Simulation summary

One HCl molecule in amorphous SiO2 of low density was studied in r²SCAN on r²SCAN+rVV10 geometries (remark: not checked against measurements; the glass is a bond-switching model; in some cells the top is approximate, as no saddle converged), where its median E_a for permeation (highest transition state on the easiest route through the glass vs. the free gas, n = 5 cells) equals 0.14 eV and its median of E_TS − E_min for diffusion over 5 cells (TS: highest point of the easiest path through the glass, min: lowest-energy site) equals 0.35 eV.